{"formula": "ordered Sn0.25Si0.25Ge0.5", "sg": "Pmc2_1", "case": "Pb_{Sn} (site 1 of 2), 1 out of 8", "xc": "HSE06", "calculated widest gap in the density of states around EF [eV]": 0.280, "calculated gap between the highest occupied and lowest unoccupied levels [eV]": 0.280}
{"formula": "Ba3 Nb2 O9 Sr1", "sg": "P-3m1", "case": "Sc_{Nb}, 1 out of 4", "xc": "PBE0", "remark": "doubtful", "calculated widest gap in the density of states around EF [eV]": 2.448}
{"formula": "ordered In0.5Al0.5P0.5Sb0.5", "sg": "Pmc2_1", "xc": "HSE06", "calculated widest gap in the density of states around EF [eV]": 1.058, "calculated gap between the highest occupied and lowest unoccupied levels [eV]": 1.058}
{"formula": "zinc-blende BN", "case": "Cu substituting for B, 1 in 27", "xc": "HSE06", "calculated widest gap in the density of states around EF [eV]": 3.437, "calculated gap between the highest occupied and lowest unoccupied levels [eV]": 0.000, "M_tot per cell [μ_B]": 2, "highest spin moment of any atom [μ_B]": 0.692, "measured": "undoped BN (cubic, F-43m): band gap = 6.1 eV (single crystal, indirect, absorption onset, reflectance and transmittance)"}
{"formula": "BaLaAuTe3", "sg": "P21/m", "case": "neutral Au-on-Te antisite (next to 1 Au), 24-atom cell", "xc": "HSE06", "calculated widest gap in the density of states around EF [eV]": 0.703, "calculated gap between the highest occupied and lowest unoccupied levels [eV]": 0.000}
{"formula": "ordered In0.5Ga0.5S0.25Se0.75", "sg": "P3m1", "case": "Mn_{In} (next to 1 In and 3 S), 1 out of 8", "xc": "HSE06", "calculated widest gap in the density of states around EF [eV]": 1.089, "calculated gap between the highest occupied and lowest unoccupied levels [eV]": 0.035, "M_tot per cell [μ_B]": 4, "highest spin moment of any atom [μ_B]": 4.281}
{"formula": "Ag1 I3 Tl2", "sg": "R-3", "case": "Te_{I} (1-fold site), 1 out of 18", "xc": "LDA", "calculated widest gap in the density of states around EF [eV]": 1.698, "calculated gap between the highest occupied and lowest unoccupied levels [eV]": 0.000}
{"formula": "wolframite-type InVO4", "case": "Hf_{In}, 1 out of 4", "xc": "HSE06", "remark": "doubtful", "calculated widest gap in the density of states around EF [eV]": 1.653}